{"formula": "low-cristobalite SiO2(101) carrying 4.9 single (Q³) SiOH groups per 100 Å²", "case": "reaction O-SiMe(NMe2)2* + NH3 → O-SiMe(NH2)(NMe2)* + HNMe2 (co-reactant's ligand exchange; following O-H* + SiMe(NMe2)3 → O-SiMe(NMe2)2* + HNMe2; the grafted Si is bonded to one O of the surface), cell area 1.63 nm²", "xc": "rev-vdW-DF2//r2SCAN+rVV10", "remark": "not checked against measurements", "E_ads before reaction (negative = bound) [eV]": -0.63, "net energy change from isolated reactants to isolated products [eV]": 0.04, "net energy change from isolated reactants to isolated products at the most favorable site examined [eV]": -0.04, "energy of the adsorbed products relative to the separated reactants, prior to desorption [eV]": -0.35, "E_des of the gas-phase product [eV]": 0.39}